Calculated properties

| Crystal | Symmetry | System | Functional | Remark | Result |
|---|---|---|---|---|---|
| MnNiF6 | R-3, #148 | - | PBEsol+DMFT | - | largest persistent d-electron local moment in the paramagnet 2.958 μ_B; highest instantaneous on-site magnetic moment of the d electrons 3.081 μ_B |
| LuY2Fe6Co3 | R-3m, #166 | - | SevenNet-0 (machine-learned potential) | - | elastic-constant Debye temperature TD 282.0 K |
| Mo2S2SeTe | P-6m2 | Br substituting for Se, 1 in 6 | r2SCAN+D3(BJ) | - | length of lattice vector a 3.290 Å; unit-cell parameter c 25.98 Å; doped-site bond distance d_avg, averaged over the 3 nearest neighbours 2.630 Å; volume change per atom 0.231 % |
| Cr2MnZnF8 | C2/m, #12 | neutral fluorine vacancy (V_{F}) (next to 1 Cr and 1 Mn), periodic cell with 24 atoms | r2SCAN meta-GGA | not the ground state | net magnetic moment of the simulation cell (spin only) 25 μ_B; largest on-site spin moment 4.380 μ_B |
| ordered Zr0.5Ti0.5SeTe | - | phosphorus on the tellurium site (P_{Te}) (site 4 of 4) in a sheet, 1 out of 12 | HSE06 hybrid DFT | - | density of states N(E) averaged over approximately EF ± 0.4 eV 0.102 states/eV per atom |
| ordered Al0.625Ga0.375As0.75Sb0.25 | Cm, #8 | - | HSE06 hybrid DFT | - | mean bond length at the Ga site for 4-fold coordination 2.505 Å; mean bond length at the Al site for 4-fold coordination 2.517 Å |
| (311) fluorite-type radium fluoride surface | - | t_film = 9.5 Å | r2SCAN meta-GGA | - | ionization potential 6.19 eV |
| CsSrSb | P4/nmm | - | r2SCAN+D4 | - | electron effective mass 0.25 m₀ |